With r²SCAN, we obtain for a Ge dangling bond (backed by three Ge) with added F near the interface of SiO2 on Ge(001) (1.0 Å into the Ge from interface 2) (remark: one site in one model; the site was built around H, so may be tight; a lower structure may be missing; not checked against measurements) a defect passivation energy with chemical potentials set by F₂ molecules (Fermi energy at Ge midgap, negative if exothermic) of -3.26 eV and an energy of passivation by HF with elimination of 1/2 H₂ (E_F midway between the Ge VBM and CBM, negative if exothermic) of -0.45 eV.
Calculations on near-interfacial V_O defect with one F atom added, a-ZrO₂ on a-SiO₂ (1.2 Å into the a-ZrO₂ from interface 1) with HSE06 (remark: one site in one model; the defect moves or rebonds away from this site; a lower structure may be missing; includes a wider rearrangement of the stack; its depth differs with its charge; not checked against measurements) yield a reaction energy of passivation with F₂ as the atomic reservoir, E_F at midgap of amorphous ZrO₂ (negative if exothermic) of -3.75 eV and a passivation reaction energy at the midgap Fermi level of amorphous ZrO₂, HF consumed and 1/2 H₂ formed (negative if exothermic) of -0.85 eV.